Task: estimate the r²SCAN result for ScRhFeCd in F-43m.
Answer: formation energy -0.16 eV atom⁻¹

Q: What does MS-PBEl give for rhombohedral Ge₇Si₃ in #160 (remark: doubtful: it includes the strain energy of another functional's geometry)?
A: The formation energy is 0.02 eV atom⁻¹.

Q: What does MS-PBEl give for CaRhCoP2 in I-4m2?
A: The formation energy is -0.83 eV atom⁻¹.

Task: estimate the LDA result for Si2TeS3 in C2.
Answer: formation energy -0.53 eV atom⁻¹